Calculated properties

compound; system; functional; remark; isotropic ¹⁷O hyperfine coupling [MHz]; principal ¹⁷O hyperfine value (smallest in size) [MHz]; principal ¹⁷O hyperfine value (middle in size) [MHz]; principal ¹⁷O hyperfine value (largest in size) [MHz]
amorphous InGaZnO4 (a-InGaZnO4); "O atom (neighbours Ga at 1.93 Å (which has 5 O), Zn at 1.95 Å (4 O), In at 2.13 Å (6 O), Zn at 2.27 Å (5 O); 2.52 Å from the defect) at interstitial H (charge 0; as H on metal; nearest metals Zn at 1.8 Å, Ga at 2.5 Å, Ga at 2.6 Å, Ga at 2.8 Å and Zn at 2.9 Å)"; HSE06 on r²SCAN geometries; "a learned potential made the glass; the structure isn't a minimum in HSE06; this form is never the stable one in HSE06"; -30.8; -17.5; -17.9; -57.1